When the (11-20) face of trigonal rubidium hafnium fluoride (Rb<sub>2</sub>HfF<sub>6</sub>) (P-3m1, #164) (d<sub>slab</sub> = 9.1 Å) is calculated with DFT-LDA (remark: doubtful: it includes the strain energy of another functional's geometry), the surface formation energy is 0.41 J m-2.
We ran EAM (force field) on the (101) surface of Au4Cu (I4/mmm) (11.3 Å film) and found that its surface formation energy is 1.25 J m-2. As measured, Cu0.2Au0.8 (alloy) has a mean surface energy of 1.14 J/m² (1123 K).
When the (11-20) surface of Ti4SnBiN2 (P-6m2) (6.4 Å film) is calculated with DFT (PBEsol), the surface formation energy is 1.54 J m-2.
When the (010) surface of ZrTe2 (C2/m) (11.6 Å film) is calculated with r2SCAN meta-GGA, the surface formation energy is 0.79 J m-2.
We ran r²SCAN+rVV10 on the (010) face of orthorhombic niobium iron germanide (NbFeGe) (Pnma, #62) (d<sub>slab</sub> = 7.6 Å) (remark: doubtful: it includes the strain energy of another functional's geometry) and found that its surface formation energy is 2.05 J m-2.
When the (11-20) surface of ZrPdAg (P63/mmc) (9.4 Å film) is calculated with HSE12s (remark: doubtful: it includes the strain energy of another functional's geometry), the surface formation energy is 1.44 J m-2.
We ran HSE06 hybrid DFT on the (110) face of rock-salt PuTe (d<sub>slab</sub> = 6.5 Å) (remark: doubtful: it includes the strain energy of another functional's geometry) and found that its surface formation energy is 0.18 J m-2.
We ran HSE06 hybrid DFT on the (110) surface of ZrNb4Mn5 (P4/mmm) (4.3 Å film) (remark: doubtful: it includes the strain energy of another functional's geometry) and found that its surface formation energy is 1.48 J m-2.